HSE06 gives CaCuCl3 [C2/c] a theoretical band-gap energy of 4.03 eV.